First-principles data

* wurtzite ZnO (P63mc), vacancy of Zn next to interstitial H, in its lowest form at each charge: HSE06 (remark: not checked against measurements) transition level above the valence band top at a hydrostatic volume change of -1.5% (+1/0) 0.220 eV, transition level above the valence band top at a hydrostatic volume change of +1.5% (+1/0) 0.323 eV, transition level above the valence band top at -2% biaxial strain in the (001) plane (+1/0) 0.111 eV, transition level above the valence band top at +2% biaxial strain in the (001) plane (+1/0) 0.408 eV, transition level above the valence band top at -1% strain under uniaxial stress along [100] in the most favourable orientation (+1/0) 0.227 eV, transition level above the valence band top at +1% strain under uniaxial stress along [100] in the most favourable orientation (+1/0) 0.268 eV
* a shorted capacitor of tetragonal (P4mm) PbTiO3 (001) between SrO-ended SrRuO3(001) electrodes, 17 cation planes thick, ending in TiO2, cubic perovskite SrRuO3 strained to fit the film, abrupt single-domain model, with Sn in place of all the outermost cations at its top interface, polarized away from the top interface, at the interface that the polarization points away from: r2SCAN+rVV10 (remark: not checked against measurements) distance from the film's outermost cations to the electrode's first plane 2.24 Å, buckling of the electrode's first plane 0.20 Å, Bader charge of the nearer half of the electrode 2.31 e/nm², mean Bader charge of the film's outermost O -1.35 e, greatest height of the film's O beyond its outermost cations 0.38 Å
* SiO2/Al0.25Ga0.75N (polar faces), N atom (bonded to 4 Ga at 1.94 to 1.95 Å; 5.8 Å into the Al0.25Ga0.75N from the interface at the N face (000-1) of Al0.25Ga0.75N) in a stack: r2SCAN ΔSCF on HSE06 geometries (remark: atoms' shifts narrowly missed their lab check; one small model of the interface) core-level N 1s binding-energy shift (relative to the mean line inside the Al0.25Ga0.75N) 0.09 eV
* reaction Ni(EtCp)2* → Ni(cyclo[C(CHCH3)CHCHCHCH])(EtCp)* + H* on Si-terminated NiSi2(111): rev-vdW-DF2 (remark: this method puts whole depositions too far uphill) reaction energy (each species adsorbed separately) -0.32 eV
* adsorbate-free Si(100) with buckled Si-Si dimers in a p(2×2) arrangement, C atom (bonded to 2 C and N) of intact adsorbed aniline, coverage 0.85 per nm²: r2SCAN on r2SCAN+rVV10 geometries (remark: less sure, as electrons probably drifted into a level that the hole pulls down) Bader charge of C (with the core hole, counting its charge) -0.86 e, adsorbate's gain of Bader electrons with the core hole (which overstates the charge transfer) 0.41
* Sn_5/α-cristobalite SiO2(101), F coverage 4.9 per nm², lowest heaped or upright form: r2SCAN+rVV10 shortest Sn-Sn distance within the cluster 2.80 Å, shortest distance to a surface F atom 3.55 Å, net Bader charge on the cluster 0.11 e, net Hirshfeld spin moment on the cluster 0.0 μB, adhesion energy against the free cluster frozen in this shape (positive if bound) 0.44 eV
* amorphous oxide with a metal composition of In:Ga:Zn = 2:1:2, O atom (bonded to 2 Ga and 1 Zn; 2.95 Å from the defect) at an O vacancy (charge +2; the missing O was bonded to 2 In and 1 Zn; nearest metals In at 2.3 Å, In at 2.4 Å, Zn at 2.8 Å, In at 2.8 Å and In at 3.1 Å): HSE06 on r2SCAN geometries (remark: such values missed their lab check; a learned potential made the glass) quadrupole coupling C_Q of ¹⁷O 3.40 MHz
* the gas-phase reaction SiI4 + HF → SiFI3 + HI: transition-state theory on PBE0-D3(BJ) (remark: not checked against measurements; the barrier from the reactants' complex may be much higher) log10 of the rate per molecule in s⁻¹ under 100 Pa of the co-reactant (200 °C) -9.4, log10 of the rate per molecule in s⁻¹ under 100 Pa of the co-reactant (300 °C) -7.1, log10 of the rate per molecule in s⁻¹ under 100 Pa of the co-reactant (400 °C) -5.4